Relaxed structures from a DFT study of these cases:
- TaCl5 adsorbed on a full inhibitor layer of aniline (bound by aniline → C6H6N* + ½ H2; 2.7 per nm²) on bare W(110)
- the reaction TaCl5 → TaCl4* + Cl* at a full inhibitor layer of aniline (bound by aniline → C6H6N* + ½ H2; 2.7 per nm²) on bare W(110)
- the reaction [C6H6N]* + TaCl5 → Cl* + [C6H6N]TaCl4* at a full inhibitor layer of aniline (bound by aniline → C6H6N* + ½ H2; 2.7 per nm²) on bare W(110)
- TaCl5 adsorbed on a full inhibitor layer of aniline (bound by aniline → C6H6N* + ½ H2; 2.7 per nm²), less one molecule per cell, on bare W(110)
- the reaction TaCl5 → TaCl4* + Cl* at a full inhibitor layer of aniline (bound by aniline → C6H6N* + ½ H2; 2.7 per nm²), less one molecule per cell, on bare W(110)

They can include metastable forms and reference structures, such as a clean host or a free molecule. Learned potentials proposed many of the starting structures, and made any amorphous part.

A slab (C24Cl5H24N4TaW84), relaxed in r2SCAN+rVV10 with the first 42 atoms held:
142
Lattice="12.9382 0 0 -5.9863 11.47 0 0 0 27.5" pbc="T T F"
W 3.862 0.273 6
W 11.586 0.819 6
W 6.373 1.365 6
W 1.159 1.912 6
W 8.883 2.458 6
W 3.669 3.004 6
W -1.545 3.55 6
W 6.179 4.096 6
W 0.965 4.643 6
W 8.69 5.189 6
W 3.476 5.735 6
W -1.738 6.281 6
W 5.986 6.827 6
W 0.772 7.374 6
W 8.497 7.92 6
W 3.283 8.466 6
W -1.931 9.012 6
W 5.793 9.558 6
W 0.579 10.104 6
W -4.635 10.651 6
W 3.09 11.197 6
W 0 0 8.235
W 7.724 0.546 8.235
W 2.51 1.092 8.235
W 10.235 1.639 8.235
W 5.021 2.185 8.235
W -0.193 2.731 8.235
W 7.531 3.277 8.235
W 2.317 3.823 8.235
W 10.042 4.37 8.235
W 4.828 4.916 8.235
W -0.386 5.462 8.235
W 7.338 6.008 8.235
W 2.124 6.554 8.235
W -3.09 7.101 8.235
W 4.635 7.647 8.235
W -0.579 8.193 8.235
W 7.145 8.739 8.235
W 1.931 9.285 8.235
W -3.283 9.832 8.235
W 4.441 10.378 8.235
W -0.772 10.924 8.235
W 3.87 0.272 10.437
W -1.548 3.558 10.449
W 0.757 7.401 10.434
W 3.287 8.455 10.439
W 0.596 10.113 10.44
W 3.109 11.181 10.443
W 11.596 0.839 10.458
W 6.369 1.354 10.486
W 1.154 1.917 10.52
W 8.889 2.461 10.491
W 3.636 3.013 10.472
W 6.201 4.073 10.46
W 0.962 4.649 10.498
W 8.693 5.18 10.482
W 3.459 5.745 10.485
W -1.754 6.286 10.477
W 5.993 6.817 10.463
W 8.49 7.917 10.487
W -1.931 9.021 10.472
W 5.803 9.553 10.516
W -4.632 10.65 10.497
W 10.299 1.716 12.585
W 5.01 2.163 12.641
W 4.844 4.864 12.634
W -0.392 5.525 12.568
W -0.612 8.236 12.638
W -3.297 9.794 12.627
W 4.417 10.411 12.593
W 7.884 0.515 12.692
W 2.631 1.051 12.692
W -0.169 2.773 12.679
W 7.5 3.261 12.709
W 10.002 4.373 12.695
W 7.281 5.992 12.661
W 2.063 6.567 12.665
W -3.065 7.123 12.686
W 4.608 7.634 12.709
W 7.093 8.721 12.701
W 1.921 9.249 12.651
W -0.708 10.922 12.676
W 12.805 0.012 12.811
W 2.283 3.898 12.852
N 6.248 2.108 14.322
N 1.047 3.064 14.438
N 2.638 5.563 14.422
N 9.91 5.734 14.41
C 6.549 0.7 14.535
H 8.682 1.155 14.592
C 4.011 5.986 14.59
C -5.049 10.332 14.608
C -3.7 10.999 14.577
C 1.056 1.66 14.658
C -0.007 9.764 14.687
C 2.376 10.455 14.677
C 2.335 0.987 14.813
C 4.963 4.917 14.821
C 5.764 7.701 14.84
C 1.413 9.386 14.812
C -0.46 11.157 14.808
C 6.373 5.277 14.862
H 9.018 5.598 14.876
C 6.79 6.648 14.882
C 4.36 7.364 14.885
C 7.942 0.394 14.995
C -0.181 1.015 15.003
H 7.917 9.304 14.978
H 3.385 10.232 15.04
H -0.696 9.027 15.106
H -2.916 10.447 15.102
C 6.728 11.081 15.05
H 6.053 2.612 15.19
H 0.732 3.616 15.228
H 11.911 1.6 15.349
H -1.105 4.164 15.28
H 7.043 4.557 15.325
H 2.082 5.574 15.276
H 6.011 8.627 15.344
H 4.614 4.053 15.378
C -2.064 6.045 15.422
H 7.69 6.88 15.444
H 3.654 8.011 15.39
H -1.297 11.408 15.45
H 3.042 1.403 15.526
H 1.633 8.542 15.456
H 5.885 10.582 15.503
C -1.065 5.135 15.761
H -2.95 7.941 15.888
C -2.155 7.244 16.135
Cl 9.045 3.051 16.309
C -0.134 5.447 16.752
H 0.611 4.716 17.052
C -1.224 7.554 17.117
Cl 10.237 0.004 17.163
Ta 8.138 1.073 17.269
Cl 6.03 2.151 17.397
C -0.195 6.665 17.416
H -1.292 8.496 17.648
Cl 1.096 10.541 17.798
H 0.527 6.909 18.185
Cl 8.67 1.719 19.428

A slab (C24Cl5H24N4TaW84), relaxed in r2SCAN+rVV10 with the first 42 atoms held:
142
Lattice="12.9382 0 0 -5.9863 11.47 0 0 0 27.5" pbc="T T F"
W 3.862 0.273 6
W 11.586 0.819 6
W 6.373 1.365 6
W 1.159 1.912 6
W 8.883 2.458 6
W 3.669 3.004 6
W -1.545 3.55 6
W 6.179 4.096 6
W 0.965 4.643 6
W 8.69 5.189 6
W 3.476 5.735 6
W -1.738 6.281 6
W 5.986 6.827 6
W 0.772 7.374 6
W 8.497 7.92 6
W 3.283 8.466 6
W -1.931 9.012 6
W 5.793 9.558 6
W 0.579 10.104 6
W -4.635 10.651 6
W 3.09 11.197 6
W 0 0 8.235
W 7.724 0.546 8.235
W 2.51 1.092 8.235
W 10.235 1.639 8.235
W 5.021 2.185 8.235
W -0.193 2.731 8.235
W 7.531 3.277 8.235
W 2.317 3.823 8.235
W 10.042 4.37 8.235
W 4.828 4.916 8.235
W -0.386 5.462 8.235
W 7.338 6.008 8.235
W 2.124 6.554 8.235
W -3.09 7.101 8.235
W 4.635 7.647 8.235
W -0.579 8.193 8.235
W 7.145 8.739 8.235
W 1.931 9.285 8.235
W -3.283 9.832 8.235
W 4.441 10.378 8.235
W -0.772 10.924 8.235
W 11.596 0.827 10.447
W 6.355 1.37 10.434
W 3.128 11.17 10.41
W 3.883 0.243 10.454
W 1.152 1.913 10.489
W 8.898 2.478 10.46
W 3.645 2.998 10.451
W -1.55 3.588 10.477
W 6.197 4.101 10.462
W 0.962 4.643 10.485
W 8.681 5.204 10.468
W 3.454 5.754 10.468
W -1.766 6.285 10.494
W 5.981 6.832 10.484
W 0.76 7.372 10.481
W 8.486 7.929 10.514
W 3.281 8.46 10.462
W -1.922 9.012 10.49
W 5.811 9.547 10.506
W 0.589 10.1 10.451
W -4.617 10.658 10.483
W 7.87 0.563 12.518
W 10.256 1.67 12.614
W 5.042 2.189 12.614
W -0.19 2.77 12.594
W 4.812 4.876 12.582
W 2.092 6.556 12.646
W -0.58 8.253 12.626
W 4.408 10.437 12.585
W 12.914 0.042 12.695
W 2.661 1.043 12.68
W 7.509 3.337 12.67
W 2.342 3.803 12.738
W -3.206 7.005 12.726
W 7.152 8.796 12.678
W 1.894 9.267 12.721
W -0.631 10.994 12.732
W 10.004 4.382 12.777
W -0.387 5.536 12.806
W 7.326 6.008 12.79
W 4.592 7.692 12.792
W -3.262 9.825 12.784
N 6.319 2.311 14.258
N 1.064 2.882 14.296
N 2.73 5.272 14.28
C 6.731 0.956 14.469
C 1.201 1.477 14.542
C 3.981 5.97 14.488
C 6.161 7.561 14.547
C 2.608 10.794 14.487
C 8.174 0.735 14.612
Cl -2.144 8.16 14.558
Cl 10.615 2.866 14.721
C 5.238 5.231 14.694
C 2.546 1.009 14.829
N -0.268 5.339 14.82
H 7.025 8.171 14.845
C -4.463 10.159 14.848
H 3.665 10.658 14.796
C -3.299 11.027 14.798
C 0.059 0.673 14.922
C 6.435 6.106 14.87
C 1.692 9.736 14.895
C -0.189 11.427 14.938
C 3.809 7.307 14.981
C 4.916 8.138 15.033
C 7.167 10.754 14.992
H 6.187 2.844 15.114
H 0.825 3.436 15.113
H -0.901 4.575 15.052
C 0.299 10.109 15.055
H 8.743 1.419 15.226
H 2.207 5.168 15.15
Ta 8.723 5.402 15.234
H 12.103 1.144 15.297
H -2.446 10.629 15.326
H 5.169 4.373 15.359
H 2.846 7.565 15.382
H 0.544 7.725 15.45
H -4.316 9.242 15.4
H 4.927 0.282 15.488
H 3.177 1.623 15.465
H 4.876 9.108 15.505
H 6.39 10.175 15.467
H 2.073 9.028 15.613
H -0.329 9.408 15.587
H 6.755 6.056 15.926
C 0.331 5.714 16.016
C 0.709 7.032 16.257
Cl 7.658 3.709 16.509
Cl 8.493 7.388 16.629
Cl -2.474 5.11 16.804
H 0.195 3.752 16.93
C 0.54 4.775 17.051
C 1.261 7.415 17.471
H 1.514 8.457 17.641
C 1.118 5.155 18.25
C 1.479 6.48 18.475
H 1.262 4.413 19.027
H 1.91 6.779 19.421

A slab (C24Cl5H24N4TaW84), relaxed in r2SCAN+rVV10 with the first 42 atoms held:
142
Lattice="12.9382 0 0 -5.9863 11.47 0 0 0 27.5" pbc="T T F"
W 3.862 0.273 6
W 11.586 0.819 6
W 6.373 1.365 6
W 1.159 1.912 6
W 8.883 2.458 6
W 3.669 3.004 6
W -1.545 3.55 6
W 6.179 4.096 6
W 0.965 4.643 6
W 8.69 5.189 6
W 3.476 5.735 6
W -1.738 6.281 6
W 5.986 6.827 6
W 0.772 7.374 6
W 8.497 7.92 6
W 3.283 8.466 6
W -1.931 9.012 6
W 5.793 9.558 6
W 0.579 10.104 6
W -4.635 10.651 6
W 3.09 11.197 6
W 0 0 8.235
W 7.724 0.546 8.235
W 2.51 1.092 8.235
W 10.235 1.639 8.235
W 5.021 2.185 8.235
W -0.193 2.731 8.235
W 7.531 3.277 8.235
W 2.317 3.823 8.235
W 10.042 4.37 8.235
W 4.828 4.916 8.235
W -0.386 5.462 8.235
W 7.338 6.008 8.235
W 2.124 6.554 8.235
W -3.09 7.101 8.235
W 4.635 7.647 8.235
W -0.579 8.193 8.235
W 7.145 8.739 8.235
W 1.931 9.285 8.235
W -3.283 9.832 8.235
W 4.441 10.378 8.235
W -0.772 10.924 8.235
W 11.597 0.833 10.439
W 0.762 7.397 10.437
W 3.285 8.452 10.434
W 0.597 10.109 10.446
W 3.115 11.191 10.445
W 3.863 0.26 10.451
W 6.371 1.346 10.484
W 1.151 1.928 10.491
W 8.888 2.469 10.496
W 3.641 3.013 10.469
W -1.564 3.562 10.451
W 6.206 4.074 10.461
W 0.965 4.651 10.487
W 8.69 5.187 10.495
W 3.461 5.745 10.486
W -1.759 6.283 10.481
W 5.997 6.822 10.472
W 8.486 7.926 10.499
W -1.923 9.019 10.466
W 5.794 9.548 10.504
W -4.632 10.641 10.478
W 10.272 1.679 12.606
W 5.009 2.148 12.638
W -0.157 2.791 12.638
W 4.847 4.843 12.625
W -0.376 5.504 12.584
W -0.597 8.229 12.641
W 4.417 10.39 12.572
W 12.875 0.068 12.662
W 7.877 0.509 12.683
W 2.597 1.079 12.652
W 7.467 3.25 12.697
W 7.283 6.004 12.677
W 2.09 6.56 12.652
W -3.052 7.146 12.674
W 4.629 7.631 12.732
W 1.934 9.236 12.652
W -3.338 9.805 12.714
W -0.722 10.9 12.683
W 2.261 3.849 12.848
W 10.029 4.399 12.775
W 7.113 8.763 12.764
N 6.235 2.072 14.343
N 1.044 2.769 14.429
N 2.633 5.522 14.403
N -2.978 5.885 14.425
C 6.533 0.662 14.483
H 8.686 1.104 14.552
C 1.158 1.331 14.583
C 4.014 5.915 14.579
C -0.03 9.73 14.712
C 2.363 10.399 14.697
C 2.455 0.734 14.829
Cl 10.314 2.842 14.817
H -0.58 4.76 14.822
C 4.928 4.811 14.808
C 6.351 5.11 14.833
C 5.84 7.551 14.823
C 1.391 9.336 14.816
C -4.7 9.914 14.782
C -3.468 10.726 14.788
C -0.461 11.129 14.809
C -0.032 0.571 14.871
H 9.063 5.795 14.889
C 6.828 6.461 14.883
C 4.412 7.283 14.884
C 6.97 10.632 14.891
C 7.939 0.363 15.007
H 3.372 10.163 15.042
H 12.029 1.078 15.244
H 5.992 2.523 15.228
H 2.067 5.593 15.244
H -0.728 9.012 15.155
H 0.766 3.235 15.293
H 4.543 3.946 15.339
H 7.003 4.355 15.265
H 6.112 10.151 15.338
C -2.027 6.222 15.426
H 3.752 7.934 15.448
H 6.135 8.437 15.366
H -4.626 9.003 15.368
H -2.678 10.268 15.375
H 3.146 1.289 15.458
C -0.782 5.596 15.507
H 7.683 6.651 15.528
H 1.607 8.488 15.459
H -1.278 11.411 15.453
H -3.321 7.677 16.331
C -2.359 7.18 16.392
C 0.085 5.896 16.557
H 1.002 5.33 16.688
Ta 8.159 0.697 17.105
Cl 4.403 11.432 17.097
Cl 5.978 1.559 17.436
C -1.473 7.507 17.407
C -0.244 6.859 17.5
Cl 8.906 2.718 17.936
H -1.746 8.261 18.136
Cl 1.521 10.233 18.159
H 0.436 7.087 18.311

A slab (C24Cl5H24N4TaW84), relaxed in r2SCAN+rVV10 with the first 42 atoms held:
142
Lattice="12.9382 0 0 -5.9863 11.47 0 0 0 27.5" pbc="T T F"
W 3.862 0.273 6
W 11.586 0.819 6
W 6.373 1.365 6
W 1.159 1.912 6
W 8.883 2.458 6
W 3.669 3.004 6
W -1.545 3.55 6
W 6.179 4.096 6
W 0.965 4.643 6
W 8.69 5.189 6
W 3.476 5.735 6
W -1.738 6.281 6
W 5.986 6.827 6
W 0.772 7.374 6
W 8.497 7.92 6
W 3.283 8.466 6
W -1.931 9.012 6
W 5.793 9.558 6
W 0.579 10.104 6
W -4.635 10.651 6
W 3.09 11.197 6
W 0 0 8.235
W 7.724 0.546 8.235
W 2.51 1.092 8.235
W 10.235 1.639 8.235
W 5.021 2.185 8.235
W -0.193 2.731 8.235
W 7.531 3.277 8.235
W 2.317 3.823 8.235
W 10.042 4.37 8.235
W 4.828 4.916 8.235
W -0.386 5.462 8.235
W 7.338 6.008 8.235
W 2.124 6.554 8.235
W -3.09 7.101 8.235
W 4.635 7.647 8.235
W -0.579 8.193 8.235
W 7.145 8.739 8.235
W 1.931 9.285 8.235
W -3.283 9.832 8.235
W 4.441 10.378 8.235
W -0.772 10.924 8.235
W 3.861 0.261 10.438
W 0.762 7.399 10.435
W 3.287 8.453 10.436
W 0.585 10.11 10.437
W 3.108 11.189 10.449
W 11.595 0.834 10.451
W 6.372 1.351 10.474
W 1.156 1.927 10.509
W 8.891 2.48 10.483
W 3.644 3.003 10.491
W -1.557 3.562 10.454
W 6.202 4.073 10.462
W 0.97 4.648 10.489
W 8.69 5.192 10.482
W 3.462 5.741 10.49
W -1.756 6.28 10.476
W 5.997 6.825 10.471
W 8.486 7.922 10.493
W -1.929 9.015 10.455
W 5.796 9.549 10.506
W -4.633 10.644 10.488
W 7.87 0.544 12.639
W 10.259 1.668 12.594
W 4.861 4.842 12.639
W -0.372 5.518 12.583
W -0.596 8.227 12.63
W 1.93 9.251 12.646
W 4.408 10.402 12.595
W -0.723 10.888 12.647
W 12.875 0.07 12.684
W 2.632 1.048 12.693
W 5.05 2.118 12.667
W -0.157 2.8 12.661
W 7.499 3.252 12.692
W 7.285 5.998 12.656
W 2.091 6.567 12.654
W -3.051 7.14 12.668
W 4.627 7.63 12.72
W -3.334 9.797 12.686
W 10.032 4.408 12.762
W 7.115 8.766 12.777
W 2.266 3.865 12.858
N 6.394 2.182 14.334
N 1.048 2.834 14.439
N 2.653 5.54 14.402
N -2.98 5.885 14.419
C 1.17 1.402 14.594
C 4.031 5.951 14.575
C 2.564 10.476 14.571
Cl 10.528 2.869 14.744
C 0.177 9.813 14.655
C -3.414 10.842 14.709
C 2.488 0.843 14.843
H -0.551 4.811 14.812
C 4.961 4.867 14.825
C 6.377 5.198 14.848
C 5.827 7.628 14.808
C 1.592 9.411 14.784
C -4.631 9.981 14.77
C -0.256 11.226 14.771
C 8.153 0.411 14.902
C 0.005 0.615 14.914
C 6.734 0.867 14.95
H 9.067 5.774 14.892
C 6.831 6.554 14.869
C 4.405 7.327 14.869
H 3.584 10.264 14.938
C 7.038 10.683 14.942
H 8.934 1.167 14.99
H 6.093 2.796 15.089
H -0.507 9.09 15.116
H 2.095 5.592 15.25
H -2.577 10.394 15.236
H 12.057 1.095 15.303
H 0.748 3.3 15.295
H 7.045 4.471 15.3
H 4.593 4.015 15.388
C -2.026 6.249 15.411
H 3.734 7.972 15.422
H 6.097 8.517 15.357
H -4.51 9.099 15.393
H 6.205 10.189 15.423
H -1.138 11.386 15.381
H 3.147 1.365 15.532
C -0.768 5.651 15.487
H 7.7 6.766 15.484
H 1.806 8.606 15.479
H -3.343 7.682 16.317
C -2.369 7.209 16.37
C 0.1 5.976 16.53
H 1.026 5.426 16.666
Ta 7.462 0.854 16.947
Cl 8.253 3.023 17.28
Cl 5.294 1.801 17.447
C -1.482 7.566 17.373
Cl 9.703 0.123 17.504
C -0.24 6.943 17.464
Cl 0.719 10.378 17.964
H -1.761 8.324 18.095
H 0.44 7.193 18.268

A slab (C24H24N4W84), relaxed in r2SCAN+rVV10 with the first 42 atoms held:
136
Lattice="12.9382 0 0 -5.9863 11.47 0 0 0 25" pbc="T T F"
W 3.862 0.273 6
W 11.586 0.819 6
W 6.373 1.365 6
W 1.159 1.912 6
W 8.883 2.458 6
W 3.669 3.004 6
W -1.545 3.55 6
W 6.179 4.096 6
W 0.965 4.643 6
W 8.69 5.189 6
W 3.476 5.735 6
W -1.738 6.281 6
W 5.986 6.827 6
W 0.772 7.374 6
W 8.497 7.92 6
W 3.283 8.466 6
W -1.931 9.012 6
W 5.793 9.558 6
W 0.579 10.104 6
W -4.635 10.651 6
W 3.09 11.197 6
W 0 0 8.235
W 7.724 0.546 8.235
W 2.51 1.092 8.235
W 10.235 1.639 8.235
W 5.021 2.185 8.235
W -0.193 2.731 8.235
W 7.531 3.277 8.235
W 2.317 3.823 8.235
W 10.042 4.37 8.235
W 4.828 4.916 8.235
W -0.386 5.462 8.235
W 7.338 6.008 8.235
W 2.124 6.554 8.235
W -3.09 7.101 8.235
W 4.635 7.647 8.235
W -0.579 8.193 8.235
W 7.145 8.739 8.235
W 1.931 9.285 8.235
W -3.283 9.832 8.235
W 4.441 10.378 8.235
W -0.772 10.924 8.235
W -1.561 3.561 10.444
W 0.764 7.397 10.439
W 3.289 8.448 10.441
W 0.59 10.105 10.432
W 3.117 11.169 10.418
W 3.868 0.259 10.457
W 11.59 0.843 10.46
W 6.35 1.363 10.462
W 1.158 1.925 10.5
W 8.894 2.468 10.479
W 3.639 3.006 10.491
W 6.204 4.075 10.462
W 0.966 4.648 10.494
W 8.691 5.186 10.483
W 3.461 5.74 10.49
W -1.754 6.291 10.477
W 5.996 6.824 10.474
W 8.49 7.925 10.502
W -1.925 9.022 10.472
W 5.801 9.548 10.507
W -4.63 10.647 10.495
W 7.854 0.539 12.555
W 10.252 1.729 12.619
W 4.846 4.842 12.631
W -0.382 5.51 12.57
W -0.594 8.227 12.633
W 4.402 10.404 12.567
W 12.857 0.081 12.684
W 2.627 1.058 12.706
W 5.052 2.139 12.659
W -0.205 2.796 12.661
W 7.512 3.28 12.727
W 9.998 4.376 12.707
W 7.292 6.007 12.667
W 2.086 6.552 12.668
W -3.05 7.125 12.687
W 4.626 7.625 12.733
W 1.935 9.23 12.666
W -3.332 9.793 12.702
W -0.68 10.912 12.707
W 7.118 8.773 12.769
W 2.251 3.857 12.858
N 6.34 2.132 14.363
N 1.001 2.83 14.433
N 2.636 5.538 14.434
N -2.984 5.739 14.424
C 6.713 0.741 14.543
C 1.125 1.401 14.594
C 4.02 5.931 14.594
C 2.557 10.536 14.615
C 8.134 0.478 14.713
C 0.184 9.797 14.737
C -3.451 10.843 14.717
C 2.445 0.845 14.849
C 4.942 4.834 14.81
C 6.369 5.144 14.797
C 5.848 7.583 14.81
C 1.611 9.456 14.83
C -4.671 9.984 14.774
C -0.28 11.184 14.833
C -0.045 0.622 14.916
H 9.051 5.703 14.884
C 6.845 6.501 14.861
C 4.42 7.302 14.882
H 3.592 10.346 14.945
C 6.987 10.683 14.923
H -0.823 4.367 15.047
H 6.084 2.601 15.233
H 7.031 4.396 15.226
H -0.483 9.046 15.168
H -2.611 10.399 15.243
H 11.999 1.121 15.269
H 8.754 1.188 15.256
H 0.769 3.313 15.298
H 2.072 5.612 15.278
H 4.572 3.968 15.351
C -2.016 6.083 15.408
H 3.759 7.961 15.433
H 6.141 8.47 15.353
H -4.562 9.11 15.413
H 6.15 10.167 15.372
H 3.091 1.374 15.546
H 7.704 6.693 15.502
H 1.881 8.619 15.464
H -1.105 11.445 15.488
C -0.892 5.285 15.625
H -3.079 7.833 16.053
C -2.208 7.209 16.219
C 0.026 5.617 16.621
H 0.865 4.958 16.827
C -1.285 7.541 17.199
C -0.154 6.751 17.401
H -1.446 8.423 17.809
H 0.56 7.005 18.175

A slab (C24Cl5H24N4TaW84), relaxed in r2SCAN+rVV10 with the first 42 atoms held:
142
Lattice="12.9382 0 0 -5.9863 11.47 0 0 0 27.5" pbc="T T F"
W 3.862 0.273 6
W 11.586 0.819 6
W 6.373 1.365 6
W 1.159 1.912 6
W 8.883 2.458 6
W 3.669 3.004 6
W -1.545 3.55 6
W 6.179 4.096 6
W 0.965 4.643 6
W 8.69 5.189 6
W 3.476 5.735 6
W -1.738 6.281 6
W 5.986 6.827 6
W 0.772 7.374 6
W 8.497 7.92 6
W 3.283 8.466 6
W -1.931 9.012 6
W 5.793 9.558 6
W 0.579 10.104 6
W -4.635 10.651 6
W 3.09 11.197 6
W 0 0 8.235
W 7.724 0.546 8.235
W 2.51 1.092 8.235
W 10.235 1.639 8.235
W 5.021 2.185 8.235
W -0.193 2.731 8.235
W 7.531 3.277 8.235
W 2.317 3.823 8.235
W 10.042 4.37 8.235
W 4.828 4.916 8.235
W -0.386 5.462 8.235
W 7.338 6.008 8.235
W 2.124 6.554 8.235
W -3.09 7.101 8.235
W 4.635 7.647 8.235
W -0.579 8.193 8.235
W 7.145 8.739 8.235
W 1.931 9.285 8.235
W -3.283 9.832 8.235
W 4.441 10.378 8.235
W -0.772 10.924 8.235
W 3.871 0.286 10.45
W 11.591 0.833 10.447
W 6.2 4.077 10.443
W 0.768 7.395 10.428
W 3.28 8.456 10.446
W 0.585 10.109 10.43
W 6.365 1.347 10.473
W 1.161 1.913 10.537
W 8.891 2.461 10.47
W 3.672 3.007 10.527
W -1.546 3.547 10.461
W 0.974 4.638 10.49
W 8.713 5.205 10.462
W 3.47 5.738 10.496
W -1.754 6.273 10.466
W 5.993 6.828 10.466
W 8.486 7.927 10.479
W -1.943 9.013 10.455
W 5.796 9.563 10.521
W -4.633 10.651 10.504
W 3.091 11.186 10.458
W 7.55 3.286 12.543
W 10.218 1.677 12.581
W -0.387 5.489 12.566
W 7.291 6.041 12.615
W 2.078 6.553 12.647
W -0.611 8.181 12.578
W -3.3 9.793 12.62
W 4.386 10.429 12.614
W -0.773 10.885 12.647
W 7.734 0.531 12.699
W 2.622 1.06 12.709
W -0.135 2.758 12.684
W 10.051 4.427 12.744
W 4.911 4.839 12.679
W -3.039 7.131 12.694
W 4.593 7.667 12.705
W 7.065 8.722 12.747
W 1.909 9.259 12.688
W 12.761 0.004 12.824
W 5.121 2.152 12.77
W 2.297 3.893 12.868
N 2.654 5.564 14.408
N 1.018 3.127 14.479
N -3.011 5.909 14.478
C 0.079 9.457 14.53
C 6.125 0.438 14.594
H 8.153 1.308 14.605
C 4.02 6.01 14.575
C -5.221 10.395 14.609
C -3.859 11.024 14.557
C 0.983 1.727 14.684
Cl 9.735 2.943 14.736
C 6.396 5.368 14.719
H -0.298 6.399 14.688
C 2.281 10.561 14.73
C 2.238 1.003 14.82
C 4.994 4.96 14.825
H 8.992 5.745 14.832
C 6.794 6.77 14.814
H -0.51 8.572 14.84
C 1.513 9.338 14.827
C -0.658 10.704 14.774
C 4.34 7.388 14.886
C 5.724 7.775 14.854
C 7.581 0.394 14.95
C -0.277 1.112 14.991
N 5.65 1.747 14.984
H 7.75 9.359 14.964
H -3.108 10.43 15.082
H 3.297 10.539 15.136
C 6.578 11.176 15.062
H 0.577 3.683 15.212
H 7.086 4.65 15.153
H 4.69 1.692 15.325
H 11.831 1.73 15.314
H 2.129 5.475 15.273
H 7.663 6.986 15.433
H 3.615 8.022 15.376
H 5.935 8.695 15.383
H 4.722 4.14 15.479
H 1.819 8.551 15.507
H -1.464 10.723 15.498
H 5.717 10.714 15.527
H 2.89 1.344 15.621
C -2.17 5.775 15.607
C -0.788 5.983 15.584
C -0.027 5.812 16.739
H 1.03 6.058 16.732
Ta 6.783 1.233 16.825
C -2.75 5.368 16.816
H 9.12 5.169 16.852
Cl 9.035 1.263 17.528
Cl 6.842 3.493 17.451
Cl 4.549 1.263 17.728
Cl 0.79 10.547 17.734
C -0.614 5.399 17.928
C -1.985 5.172 17.954
H -0.015 5.274 18.82
H -2.468 4.839 18.865

A slab (C24Cl5H24N4TaW84), relaxed in r2SCAN+rVV10 with the first 42 atoms held:
142
Lattice="12.9382 0 0 -5.9863 11.47 0 0 0 27.5" pbc="T T F"
W 3.862 0.273 6
W 11.586 0.819 6
W 6.373 1.365 6
W 1.159 1.912 6
W 8.883 2.458 6
W 3.669 3.004 6
W -1.545 3.55 6
W 6.179 4.096 6
W 0.965 4.643 6
W 8.69 5.189 6
W 3.476 5.735 6
W -1.738 6.281 6
W 5.986 6.827 6
W 0.772 7.374 6
W 8.497 7.92 6
W 3.283 8.466 6
W -1.931 9.012 6
W 5.793 9.558 6
W 0.579 10.104 6
W -4.635 10.651 6
W 3.09 11.197 6
W 0 0 8.235
W 7.724 0.546 8.235
W 2.51 1.092 8.235
W 10.235 1.639 8.235
W 5.021 2.185 8.235
W -0.193 2.731 8.235
W 7.531 3.277 8.235
W 2.317 3.823 8.235
W 10.042 4.37 8.235
W 4.828 4.916 8.235
W -0.386 5.462 8.235
W 7.338 6.008 8.235
W 2.124 6.554 8.235
W -3.09 7.101 8.235
W 4.635 7.647 8.235
W -0.579 8.193 8.235
W 7.145 8.739 8.235
W 1.931 9.285 8.235
W -3.283 9.832 8.235
W 4.441 10.378 8.235
W -0.772 10.924 8.235
W 3.871 0.284 10.448
W 6.203 4.079 10.444
W 0.769 7.397 10.432
W 3.281 8.457 10.446
W -1.938 9.012 10.449
W 0.585 10.109 10.433
W 11.591 0.835 10.455
W 6.366 1.346 10.475
W 1.159 1.913 10.539
W 8.891 2.463 10.476
W 3.668 3.001 10.526
W -1.552 3.548 10.461
W 0.973 4.64 10.493
W 8.705 5.203 10.466
W 3.466 5.738 10.491
W -1.754 6.271 10.464
W 5.987 6.825 10.462
W 8.483 7.924 10.472
W 5.794 9.565 10.516
W -4.632 10.657 10.493
W 3.095 11.186 10.465
W 7.543 3.311 12.549
W 10.223 1.684 12.599
W -0.38 5.497 12.568
W -0.6 8.165 12.589
W -3.294 9.794 12.607
W 4.391 10.425 12.622
W -0.765 10.876 12.644
W 7.74 0.55 12.702
W 2.631 1.045 12.726
W -0.148 2.766 12.676
W 4.891 4.823 12.65
W 7.287 6.044 12.654
W 2.087 6.55 12.65
W -3.069 7.141 12.66
W 4.616 7.647 12.717
W 7.063 8.754 12.69
W 1.917 9.257 12.694
W 12.781 0.027 12.827
W 5.108 2.131 12.762
W 10.06 4.428 12.769
W 2.277 3.883 12.88
N 2.621 5.557 14.416
N -2.989 5.93 14.421
N 1.017 3.042 14.466
C 0.145 9.427 14.527
C 6.15 0.415 14.592
H 8.17 1.318 14.614
C 4.001 5.946 14.579
C -5.175 10.329 14.58
C -3.807 10.957 14.561
C 1.003 1.629 14.65
C 6.333 5.153 14.735
C 2.325 10.57 14.728
C 2.274 0.938 14.831
Cl 9.856 2.946 14.794
C 4.915 4.839 14.806
C 6.815 6.512 14.848
C 5.812 7.592 14.842
H -0.417 8.523 14.835
C 1.577 9.336 14.834
C -0.615 10.664 14.767
H 9.054 5.798 14.88
C 4.401 7.306 14.89
H 7.792 9.279 14.894
C 7.607 0.393 14.953
C -0.244 1.013 15.019
N 5.655 1.716 14.99
H -0.689 4.76 14.968
H 6.985 4.373 15.118
H -3.063 10.368 15.1
H 3.344 10.563 15.125
C 6.625 11.083 15.072
H 4.693 1.64 15.323
H 0.694 3.559 15.28
H 2.059 5.62 15.262
H 11.869 1.63 15.355
H 4.579 4.005 15.41
C -2.059 6.312 15.431
H 3.726 7.975 15.406
H 6.09 8.497 15.367
H 7.658 6.674 15.518
H 1.904 8.545 15.498
H 5.769 10.593 15.52
H -1.415 10.664 15.499
C -0.852 5.638 15.598
H 2.891 1.282 15.658
H -3.312 7.894 16.162
C -2.373 7.365 16.297
C 0.022 6.005 16.621
Ta 6.783 1.202 16.833
H 0.923 5.427 16.81
C -1.487 7.749 17.292
Cl 9.036 1.216 17.532
Cl 6.83 3.438 17.496
C -0.282 7.069 17.458
Cl 4.53 1.199 17.714
Cl 0.792 10.518 17.755
H -1.73 8.582 17.94
H 0.401 7.36 18.247
